With DFT (PBEsol), we obtain for TlInSn2Bi2 (P1) (remark: doubtful) an average DOS within approximately ±0.4 eV of the Fermi level of 0.476 states/eV per atom. With DFT (PBEsol), we obtain for ordered SrS0.25Se0.75 (P4/mmm, tetragonal) a ΔHf of -2.09 eV/atom. With PET-OMat-S (machine-learned potential), we obtain for YZn3Al2 (Cmmm, orthorhombic) a ΔHf of -0.28 eV/atom. With optB86b-vdW, we obtain for Au8Zn3 (C2/m, monoclinic) (remark: doubtful: it includes the strain energy of another functional's geometry) a ΔHf of -0.14 eV/atom. With DFT-LDA, we obtain for Ba2FeO5 (I4mm, tetragonal) (120° magnetic spiral) a magnetization M of 0.00 Bohr magnetons per atom. With SevenNet-0+D3(BJ) (machine-learned potential), we obtain for CdZrF6 (Cmme) a mean atomic volume of 13.0 Å^3/atom. Calculations on NiAuCu3In (P-6m2, hexagonal) with PBEsol+SOC yield an average DOS within approximately ±0.2 eV of the Fermi level of 0.402 states/eV per atom. Calculations on Ba5As2OSe (P4/mmm) (on the lattice of Ba5Sb2OSe) with r2SCAN meta-GGA yield a K0 of 28 GPa. With DFT (PBEsol), we obtain for Hf3Co6B3Si2Ge (Fmm2, orthorhombic) (-1.5% (001) biaxial strain) a computed VBM–CBM gap of 0.00 eV. With HSE06+D3(BJ), we obtain for VTaCTe2 (P3m1) (on the lattice of VTaCSe2) a computed VBM–CBM gap of 0.00 eV. With DFT (PBEsol), we obtain for Pd8Mn (I4/mmm) (spins alternating (110) planes) a mean atomic volume of 14.4 Å^3/atom. Calculations on CuSn3O4 (P4mm) (+1% biaxial strain in the (001) plane) with vdW-DF yield an average DOS within approximately ±0.4 eV of the Fermi level of 0.252 states/eV per atom. With r2SCAN meta-GGA, we obtain for BiNi8CuSn2 (P3m1, trigonal) a density of 10.37 g/cm³, an average nearest-neighbor distance ⟨dNN⟩ of 2.532 Å, an a-axis length of 4.192 Å, a cell parameter along the c axis of 10.31 Å and a mean distance between the bismuth site and the 8 closest atoms of 2.583 Å. Calculations on ZrNbMn2 (P4/mmm, tetragonal) with DFT-LDA yield an average DOS within approximately ±0.2 eV of the Fermi level of 0.901 states/eV per atom and a highest spin moment of any atom of 0.000 μ_B. With DFT (PBEsol), we obtain for Cd2Sn2HgTe5 (P-1) (P-1 order with 44% unlike pairs) a density of 7.603 g/cm³, an average nearest-neighbor distance ⟨dNN⟩ of 3.010 Å, an a-axis length of 7.477 Å, a length of lattice vector b of 7.487 Å and a cell parameter along the c axis of 11.39 Å. Calculations on Cs2NaBi (P6_3/mmc, hexagonal) with r2SCAN+D4 yield an electron effective mass m* of 0.14 m₀.